First-principles data

amorphous InGaZnO4 (cooled at 270 K/ps), O atom (bonded to 1 In and 2 Zn; 3.69 Å from the defect) at an O vacancy holding two H (charge +2; as one H on metal and a hydroxyl; the missing O was bonded to 3 Zn; nearest metals Zn at 1.8 Å, Zn at 2.2 Å, Zn at 2.5 Å, Zn at 3.2 Å and In at 3.7 Å)
functional: LAK on r2SCAN geometries
remark: such values missed their lab check; a learned potential made the glass
¹⁷O quadrupole coupling C_Q (eQV_zz/h): 4.50 MHz